Task: estimate the r²SCAN+rVV10 result for the reaction Hf-O + H2 → Hf-H + H-O of one molecule with one Hf-O bond in amorphous HfAl2O5 (at one 1.93 Å bond picked for a low transition state, with the attacked Hf bonded to 7 O, and the leaving O to 2 Hf at an angle of 150° to the bond, with the molecule beside it, before it reacts) (remark: a learned potential made the glass).
Answer: attacked-Hf Bader charge 2.61 e, leaving O Bader charge -1.24 e, atoms-in-molecules (AIM) net charge of the molecule's attacking hydrogen 0.01 e and q_Bader(transferred H) -0.02 e